Calculations on NbRh2Al [No. 123] (lattice fixed to that of MoRh2Al) with r2SCAN yield a resistivity ρ at 300 K of 9.4 μΩ cm.
With PET-OMat-S (machine-learned potential), we obtain for La5Si [No. 65] an atomic volume of 31.5 Å^3/atom.